DFT results

[r2SCAN+rVV10] Ag2CuSe4Te [I-4]: volume-normalised absorption cross-section of a small spherical particle in water over 400–700 nm = 22 μm²/μm³, volume-normalised absorption cross-section of a small spherical particle in water over 700–1350 nm = 4.4 μm²/μm³
[r2SCAN meta-GGA] Pd3RuY4 [P4/mmm]: volume-normalised absorption cross-section of a small spherical particle in water over 400–700 nm = 27 μm²/μm³, volume-normalised absorption cross-section of a small spherical particle in water over 700–1350 nm = 5.6 μm²/μm³
[r2SCAN meta-GGA] Hf5Ru6Ta [Immm]: volume-normalised absorption cross-section of a small spherical particle in water over 400–700 nm = 9.7 μm²/μm³, volume-normalised absorption cross-section of a small spherical particle in water over 700–1350 nm = 5.4 μm²/μm³
[r2SCAN meta-GGA] In2Mg9Sn [P4/mmm]: volume-normalised absorption cross-section of a small spherical particle in water over 400–700 nm = 8.1 μm²/μm³, volume-normalised absorption cross-section of a small spherical particle in water over 700–1350 nm = 2.6 μm²/μm³
[r2SCAN meta-GGA] VRuIr [Cmcm]: volume-normalised absorption cross-section of a small spherical particle in water over 400–700 nm = 6.2 μm²/μm³, volume-normalised absorption cross-section of a small spherical particle in water over 700–1350 nm = 3.0 μm²/μm³
[r2SCAN meta-GGA] Ca3Cu3Ga8 [Immm]: volume-normalised absorption cross-section of a small spherical particle in water over 400–700 nm = 12 μm²/μm³, volume-normalised absorption cross-section of a small spherical particle in water over 700–1350 nm = 4.0 μm²/μm³
[r2SCAN meta-GGA] Y3Ga2Si2 [C2/m]: volume-normalised absorption cross-section of a small spherical particle in water over 400–700 nm = 13 μm²/μm³, volume-normalised absorption cross-section of a small spherical particle in water over 700–1350 nm = 7.4 μm²/μm³
[r2SCAN meta-GGA] C2Hf3Zn [P63/mmc]: volume-normalised absorption cross-section of a small spherical particle in water over 400–700 nm = 18 μm²/μm³, volume-normalised absorption cross-section of a small spherical particle in water over 700–1350 nm = 6.9 μm²/μm³
[r2SCAN meta-GGA] Ni5Pu [P6/mmm]: volume-normalised absorption cross-section of a small spherical particle in water over 400–700 nm = 14 μm²/μm³, volume-normalised absorption cross-section of a small spherical particle in water over 700–1350 nm = 3.9 μm²/μm³
[r2SCAN meta-GGA] CuSc2Zn3 [Pmm2]: volume-normalised absorption cross-section of a small spherical particle in water over 400–700 nm = 26 μm²/μm³, volume-normalised absorption cross-section of a small spherical particle in water over 700–1350 nm = 5.7 μm²/μm³
[r2SCAN meta-GGA] Sc4NiGa12 [Im-3m]: volume-normalised absorption cross-section of a small spherical particle in water over 400–700 nm = 11 μm²/μm³, volume-normalised absorption cross-section of a small spherical particle in water over 700–1350 nm = 3.5 μm²/μm³
[r2SCAN meta-GGA] FeNi [C2/m]: volume-normalised absorption cross-section of a small spherical particle in water over 400–700 nm = 13 μm²/μm³, volume-normalised absorption cross-section of a small spherical particle in water over 700–1350 nm = 5.0 μm²/μm³
[r2SCAN meta-GGA] IrNi2Sc8 [C2/m]: volume-normalised absorption cross-section of a small spherical particle in water over 400–700 nm = 14 μm²/μm³, volume-normalised absorption cross-section of a small spherical particle in water over 700–1350 nm = 5.4 μm²/μm³
[r2SCAN meta-GGA] B2IrNi3 [C2/m]: volume-normalised absorption cross-section of a small spherical particle in water over 400–700 nm = 17 μm²/μm³, volume-normalised absorption cross-section of a small spherical particle in water over 700–1350 nm = 5.2 μm²/μm³
[r2SCAN meta-GGA] Nb2TaW [P4/mmm]: volume-normalised absorption cross-section of a small spherical particle in water over 400–700 nm = 12 μm²/μm³, volume-normalised absorption cross-section of a small spherical particle in water over 700–1350 nm = 5.3 μm²/μm³
[r2SCAN meta-GGA] Sr2MgPt2Al [Ibam]: volume-normalised absorption cross-section of a small spherical particle in water over 400–700 nm = 30 μm²/μm³, volume-normalised absorption cross-section of a small spherical particle in water over 700–1350 nm = 5.2 μm²/μm³